DFT results

* Mg2In6Sn in C2/m: DFT-r2SCAN calculated band-gap energy (incl. SOC) 0.00 eV
* C$_{12}$H$_{11}$Cl$_{2}$HgNOS in P$\bar{1}$, triclinic: r2SCAN+rVV10 Bader partial charge averaged over Cl sites -0.49 e
* MnCr$_{4}$V$_{5}$ in P4/mmm, tetragonal: DFT-r2SCAN C11 261 GPa, C12 48.6 GPa, C13 58.5 GPa, C33 269 GPa, C44 45.2 GPa, C66 51.1 GPa
* C$_{4}$H$_{3}$NO$_{3}$ in P2$_{1}$/c, monoclinic: r2SCAN+rVV10 average Bader volume of C 7.4 Å³, average Bader volume of H 4.3 Å³, average Bader volume of O 16.0 Å³, average Bader volume of N 13.7 Å³